| crystal | system | method | remark | result |
|---|---|---|---|---|
| T-phase (P42/nmc) ZrO2 (001) film with 8 layers of metal ions and vacuum on both sides | indexing cell: 3.6 × 3.6 × 5.2 Å, in-plane lattice: relaxed, reference area: as cut, surfaces: bare | PBEsol on r2SCAN+rVV10 geometries | not checked against measurements; the film left that phase as it relaxed, and what it became depends on the search | slab energy in excess of the bulk crystal divided by the total area of both surfaces 0.971 J m-2; energy above the bulk monoclinic (P21/c) polymorph 274.4 meV per cation; absolute vacuum-level difference between the two surfaces 0.00 eV |
| isolated slab with 6 metal-atom layers built from bulk ferroelectric Pca21 HfO2 in the (001) orientation | c as the polar axis, O exchanged for F on the negative surface and F⁻ adsorbed on the positive surface, 3 of each per 1×2 cell of area 52 Å² | LDA on r2SCAN+rVV10 geometries | not checked against measurements; includes the effect of the field from its faces' net charge; it may have no barrier to the lower form; only metastable | surface excess energy per unit area, averaged over the top and bottom surfaces and referenced to the crystal and free HF and H2O at 0 K 0.677 J m-2; E − E_ref (ref.: bulk monoclinic P21/c with isolated HF and H2O at 0 K) 233.0 meV per cation |
| freestanding (011)-oriented antipolar Pbca Hf0.5Zr0.5O2 thin film with a thickness of 3 cation layers | bare slab with cations ordered in alternating Hf and Zr planes, Miller indices for a 10.0 × 5.2 × 5.1 Å cell | PBEsol on r2SCAN+rVV10 geometries | not checked against measurements; the film left that phase as it relaxed, and what it became depends on the search | slab energy in excess of the bulk crystal divided by the total area of both surfaces 1.397 J m-2; energy above the bulk monoclinic (P21/c) polymorph 1101.6 meV per cation; absolute vacuum-level difference between the two surfaces 0.58 eV |